cubic Na3SbSe4 (I-43m)
functional: PBEsol+D3(BJ)
calculated bandgap energy: 0.76 eV

V7Ru (Im-3m)
functional: MACE-MPA-0 (machine-learned potential)
G_H: 65.14 GPa
aggregate Young's modulus Y (VRH): 176.9 GPa
c11: 323.9 GPa
c12: 148.6 GPa
c44: 53.31 GPa
ν (Hill average): 0.358

Pb3TaTi2O9 (P-3m1)
functional: DFT (PBEsol)
ΔE_f: -2.35 eV/atom

Mg2Cd2S3Te (R3m)
functional: DFT (PBEsol)
G_H: 15.63 GPa
aggregate Young's modulus Y (VRH): 42.63 GPa
c11: 79.45 GPa
c12: 40.67 GPa
c13: 35.75 GPa

CaCoNiGe₂ (P4₂/mmc)
functional: HSE06 hybrid DFT
density of states N(E) averaged over approximately E_F ± 0.2 eV: 0.377 states/eV per atom
electron spin polarization in an energy window around E_F: 7.80 %
maximum local spin moment: 1.727 μB

Ba₄CuAuSb₂ (P4/mmm), lattice fixed to that of Ba₄CuAuAs₂
functional: BEEF-vdW
effective mass of electrons: 0.17 m₀

LiRuO₃ (R3̄c)
functional: mBEEF
density of states N(E) averaged over approximately E_F ± 0.4 eV: 0.614 states/eV per atom

MgLa3O (Pm-3m), at 0.5 GPa
functional: r2SCAN meta-GGA
density of states N(E) averaged over approximately E_F ± 0.2 eV: 0.718 states/eV per atom

LiYBr₄ (P2/m), +2% [010] uniaxial strain, lateral dimensions fixed
functional: HSEsol
calculated minimum direct band gap: 4.290 eV

2H-tungsten diselenide (P6₃/mmc), shear strain of +1.12% between the [112̄0] and [11̄00] directions
functional: DFT-LDA
remark: doubtful
effective mass of electrons: 0.50 m₀

AgTlGeF₆ (F4̄3m)
functional: PET-MAD-S 1.6 (machine-learned potential)
minimum optical phonon frequency ω_min at the Γ point (imaginary modes negative): 24.00 cm⁻¹

NbWRu₂Ni₄Si₁₀ (C2), pressure: 3 GPa
functional: SevenNet-0 (machine-learned potential)
cell volume per atom: 14.1 Å^3/atom

ScPS₄ (scandium thiophosphate) (P1̄), -0.75% isotropic strain within the (001) plane
functional: HSE06+D3(BJ)
calculated minimum direct band gap: 2.916 eV

CF₄ (carbon tetrafluoride) (C2/c), pressure: 4 GPa
functional: vdW-DF-C09
remark: without LO-TO splitting
highest Γ-point phonon frequency: 1268 cm⁻¹

La12In3Al (P4/mmm)
functional: r2SCAN meta-GGA
unit-cell parameter a: 5.047 angstrom
c-axis lattice parameter: 20.25 angstrom
theoretical density: 6.562 g/cm3
average nearest-neighbor distance ⟨d_NN⟩: 3.550 angstrom

TiZr₃S₄Se₄ (P3m1), pressure: 1 GPa
functional: rev-vdW-DF2
cell volume per atom: 22.2 Å^3/atom

Cs₂HfBr₅I (I4mm)
functional: LAK
calculated bandgap energy: 3.31 eV

B₅P₂BiSb₂ (R3m)
functional: HSE06 hybrid DFT
calculated bandgap energy: 0.55 eV

CuV₃O₈ (C2/m), -0.5% isotropic strain within the (010) plane
functional: HSE06 hybrid DFT
remark: doubtful
calculated minimum direct band gap: 2.669 eV
maximum local spin moment: 0.967 μB

BiNbO₄ (bismuth niobate) (Cmcm)
functional: r2SCAN meta-GGA
strong-absorption onset (α = 10 μm⁻¹): 4.054 eV
spectral reflectance at 589 nm: 14.49 %
refractive index at a wavelength of 589 nm: 2.229
k at 589 nm: 0.000
refractive index at a wavelength of 193 nm: 2.350
k at 193 nm: 1.171

Ti₂RuRhCo₂Al₂ (P4̄m2)
functional: r2SCAN meta-GGA
cell volume per atom: 13.1 Å^3/atom

rutile VO2 (P42/mnm), +1.5% uniaxial strain along [110]
functional: DFT (PBEsol)
density of states N(E) averaged over approximately E_F ± 0.2 eV: 0.519 states/eV per atom
electron spin polarization in an energy window around E_F: 79.02 %
maximum local spin moment: 1.021 μB
strain energy per atom: 2.965 meV per atom
uniaxial stress (tension positive): 6.766 GPa

InSbSe₂ (P4/mmm)
functional: DFT-LDA
remark: doubtful: it includes the strain energy of another functional's geometry
ΔE_f: -0.26 eV/atom

RbScTe₂ (R3̄m)
functional: HSE06 hybrid DFT
cell volume per atom: 34.2 Å^3/atom